Q: What does DFT-r2SCAN give for nitrogen incorporated in place of oxygen in an amorphous oxide of In, Ga and Zn in the atomic ratio 1:2:1 (where the host O had bonds of 1.85 Å to Ga, 1.94 Å to Zn and 2.27 Å to In) (remark: a learned potential made the glass; not checked against measurements, and a related check on crystals missed; one site in one model)?
A: The reaction energy for filling the oxygen vacancy with ½N2 (charge state 0 → -1, Fermi level at the CBM, negative if favorable) is 0.47 eV and the reaction energy for filling the oxygen vacancy with ½N2 (charge state +2 → -1, Fermi level at the CBM, negative if favorable) is -0.27 eV.

Q: What does ωB97M-V/C-PCM//B3LYP-D4 give for the aqueous cleavage of the Si-Si bond of SiH-Si at a corner of a ten-atom cage cut from silicon and capped with H, as on a (111) face (a cluster model of silicon) by water (in neat water with 3 additional explicit waters, associative route) (remark: this method missed its lab check; the change with temperature is unreliable)?
A: The log10 of the pseudo-first-order Eyring rate constant per bond in s⁻¹ at 80 °C in pure water is -10.9 and the log10 of the pseudo-first-order Eyring rate constant per bond in s⁻¹ at 160 °C in pure water is -8.0.

Task: estimate the ωB97M-V//ωB97X-D3(BJ) result for the gas-phase ion-pair formation e⁻ + AlCl2(NHMe) → AlCl2⁻ + NHMe⁺ (rearranged) + e⁻ (remark: not checked against measurements).
Answer: thermodynamic threshold energy at 0 K 7.83 eV

Task: estimate the transition-state theory on r²SCAN+rVV10 (no better than guessing on published processes) result for the initial uptake of Hf(NO3)4 with no inhibitor on bare W(110) versus amorphous SiO2 with 4.1 OH per nm² (precursor at 10 Pa) (remark: this method missed its lab check on sticking probabilities; first steps on ideal surfaces, not a film's selectivity; one patch of a glass that a learned potential made; the slab has a lower form; this approach missed its lab check on selectivity; uptake on W(110) may be too high).
Answer: log10 of the ratio of the uptake rate on W(110) to that on SiO2 at 250 °C 2.6 and log10 of the ratio of the uptake rate on W(110) to that on SiO2 at 350 °C 3.2